Ni4MnO5 (space group R-3m) | HSE06 | average volume per atom: 9.4 Å³/atom
MnH3P2O8 (space group P-1) | r2SCAN+U+rVV10 | average volume per atom: 11.1 Å³/atom
FeIr (space group P4/mmm), non-spin-polarized | r2SCAN | average volume per atom: 12.2 Å³/atom
cubic antifluorite K2IrCl6 | PBE | average volume per atom: 27.4 Å³/atom